| formula | case | theory | outer atoms move out from slab middle (Ir) [Å] | outer atoms move out from slab middle (Ta) [Å] |
|---|---|---|---|---|
| Cu3Au-type TaIr3 | (111) surface, TaIr3-terminated, with TaIr3 beneath | r2SCAN meta-GGA | -0.06 | -0.09 |